crystal & space group & theory & result \\
\hline
Al$_{3}$Ni$_{4}$Y$_{2}$ & #64 & r²SCAN & Im ε$_{inter}$ at ħω = 0.5 eV 82; Im ε$_{inter}$ at ħω = 0.75 eV 55; Im ε$_{inter}$ at ħω = 1 eV 37; Im ε$_{inter}$ at ħω = 1.25 eV 26; Im ε$_{inter}$ at ħω = 1.5 eV 21; Im ε$_{inter}$ at ħω = 2 eV 19 \\
Ti$_{5}$ZrN$_{6}$ & #12 & r²SCAN & Im ε$_{inter}$ at ħω = 3 eV 2.0; Im ε$_{inter}$ at ħω = 5 eV 6.5 \\
GaZn$_{2}$Au$_{2}$Ca & #164 & r²SCAN & Im ε$_{inter}$ at ħω = 3 eV 9.4; Im ε$_{inter}$ at ħω = 5 eV 4.9 \\
Pd$_{2}$MgSr$_{2}$ & #43 & r²SCAN & Im ε$_{inter}$ at ħω = 3 eV 6.5; Im ε$_{inter}$ at ħω = 5 eV 3.3 \\